DFT results

## NiMg2O4 [No. 65]
DFT-r2SCAN results
energy above the lowest-energy combination of other phases: -35 meV atom⁻¹